[r2SCAN] Zn2In3Ga4 (C2/m): width of the hyperbolic region = 0.00 eV, interband ε_2 averaged over 800–2500 nm = 97
[r2SCAN] Rh2AuBe3 (P4/mmm): width of the hyperbolic region = 0.00 eV, interband ε_2 averaged over 800–2500 nm = 31
[r2SCAN+rVV10] La6As2TeS3 (C2/m, #12): width of the hyperbolic region = 0.00 eV, interband ε_2 averaged over 800–2500 nm = 8.8
[r2SCAN] Lu (R-3m): width of the hyperbolic region = 0.08 eV, interband ε_2 averaged over 800–2500 nm = 28
[r2SCAN] Ag4GeP10 (R3m, #160): width of the hyperbolic region = 0.00 eV, interband ε_2 averaged over 800–2500 nm = 3.0
[r2SCAN] ZrMn2C2 (P-3m1): width of the hyperbolic region = 0.00 eV, interband ε_2 averaged over 800–2500 nm = 32
[r2SCAN] Sr2Pt3GaAl4 (P-4m2, #115): width of the hyperbolic region = 0.00 eV, interband ε_2 averaged over 800–2500 nm = 35
[r2SCAN] Ni5Zn2As (I4/mmm, #139): width of the hyperbolic region = 0.00 eV, interband ε_2 averaged over 800–2500 nm = 45
[r2SCAN] Ba2In2Sn7 (C2/m, #12): width of the hyperbolic region = 0.00 eV, interband ε_2 averaged over 800–2500 nm = 42
[r2SCAN] Ir2ZnIn2 (C2/c, #15): width of the hyperbolic region = 0.00 eV, interband ε_2 averaged over 800–2500 nm = 36
[r2SCAN] Ba2PtGa7 (P-4m2, #115): width of the hyperbolic region = 0.00 eV, interband ε_2 averaged over 800–2500 nm = 34
[r2SCAN] Ba6Au5 (Immm, #71): width of the hyperbolic region = 0.00 eV, interband ε_2 averaged over 800–2500 nm = 21
[r2SCAN] CaNi3ZnC (P6/mmm, #191): width of the hyperbolic region = 0.00 eV, interband ε_2 averaged over 800–2500 nm = 34
[r2SCAN] BaAu4Sn4 (C2/m, #12): width of the hyperbolic region = 0.00 eV, interband ε_2 averaged over 800–2500 nm = 45
[r2SCAN+rVV10] Y5Te4Se (I4/mmm, #139): width of the hyperbolic region = 0.73 eV, interband ε_2 averaged over 800–2500 nm = 15
[r2SCAN] SrLaGe4 (I-4m2, #119): width of the hyperbolic region = 0.00 eV, interband ε_2 averaged over 800–2500 nm = 31